Computed values

SCAN predicts that GaNb₄S₈ (space group F4̄3m) has a spin magnetic moment of Nb of 0.00 μB.